Calculated properties

O at the Σ19 (331)[1-10] symmetric tilt grain boundary in fcc Cu, most stable interstitial site, one solute atom per 1.11 nm²
functional: r2SCAN
remark: this method missed its lab check
segregation energy from interstitial solution in bulk copper (negative when the solute is bound): -1.04 eV

C at the Cu/rock-salt TaN coincidence interface (Cu(111) ∥ TaN(111), Ta-terminated), interfacial solute density of one atom per 0.72 nm², 13:9 surface cells in coincidence at 13.9°, TaN side strained by -2.3% and -2.3%
functional: RPBE
remark: not checked against measurements; an idealized interface, with no sites tried inside the TaN; the partner has distorted
E_seg at the most stable segregation site, relative to an interstitial site in bulk Cu (negative if bound): -2.05 eV